Ir$_5$Mg$_2$GeB$_2$ (P4/mbm, No. 127) by r2SCAN → volume-normalised absorption cross-section of a small spherical particle in water over 400–700 nm 12 μm²/μm³, volume-normalised absorption cross-section of a small spherical particle in water over 700–1350 nm 7.6 μm²/μm³
Au$_4$In$_2$SnBi intermetallic (Fmmm, No. 69) by r2SCAN → volume-normalised absorption cross-section of a small spherical particle in water over 400–700 nm 7.3 μm²/μm³, volume-normalised absorption cross-section of a small spherical particle in water over 700–1350 nm 2.1 μm²/μm³
LaAg$_6$In$_6$ intermetallic (Immm, No. 71) by r2SCAN → volume-normalised absorption cross-section of a small spherical particle in water over 400–700 nm 14 μm²/μm³, volume-normalised absorption cross-section of a small spherical particle in water over 700–1350 nm 3.3 μm²/μm³
ZrAsP (Pnma, No. 62) by r2SCAN → volume-normalised absorption cross-section of a small spherical particle in water over 400–700 nm 7.3 μm²/μm³, volume-normalised absorption cross-section of a small spherical particle in water over 700–1350 nm 3.5 μm²/μm³
Hf$_3$CoBi intermetallic (P2$_1$/m, No. 11) by r2SCAN → volume-normalised absorption cross-section of a small spherical particle in water over 400–700 nm 13 μm²/μm³, volume-normalised absorption cross-section of a small spherical particle in water over 700–1350 nm 5.3 μm²/μm³
Mg5Rh4Bi (P4/mmm) by r2SCAN → volume-normalised absorption cross-section of a small spherical particle in water over 400–700 nm 24 μm²/μm³, volume-normalised absorption cross-section of a small spherical particle in water over 700–1350 nm 4.1 μm²/μm³
YScPt$_2$Ga$_4$ intermetallic (Amm2, No. 38) by r2SCAN → volume-normalised absorption cross-section of a small spherical particle in water over 400–700 nm 15 μm²/μm³, volume-normalised absorption cross-section of a small spherical particle in water over 700–1350 nm 5.5 μm²/μm³
Y$_3$PtAl$_5$ intermetallic (P$\bar{6}$2m, No. 189) by r2SCAN → volume-normalised absorption cross-section of a small spherical particle in water over 400–700 nm 14 μm²/μm³, volume-normalised absorption cross-section of a small spherical particle in water over 700–1350 nm 4.9 μm²/μm³